Simulation summary

diffusion of the interstitial H along the coincidence interface of C54 TiSi2(001) with Ru(0001), matched at 1:3 surface cells, rotated by 29.9°, Ru strained by 2% and 1.4%, with a the shortest axis and c the longest by DFT (r2SCAN) (remark: this method missed its lab check; an idealized interface; the defect probably lies lower away from the interface) -> energy barrier to migration along [110] 0.40 eV, E$_m$ in the plane, perpendicular to [110] 0.40 eV, excess migration barrier over bulk for the easiest direction 0.01 eV, migration barrier in the easiest direction minus the bulk's, plus the segregation energy -0.10 eV